DFT results

PBEsol ΔSCF on r2SCAN+rVV10 geometries predicts that a surface Cu atom (bonded to 9 Cu, and to Ge of the adsorbate; level with the adsorbate-free surface's top heavy atom) beside the adsorbed product of the step GeH4 → GeH3* + H* on clean Cu(111) surface (adsorbed at a surface density of 1.14 × 10¹⁴ per cm²) (remark: its lab check passed, but had no case like this; the product may have lower forms) has a Cu 2p3/2 binding energy (referenced to the Fermi level, calibrated to one measured line) of 932.88 eV and a Cu 2p3/2 core-level shift with respect to the substrate line of 0.07 eV.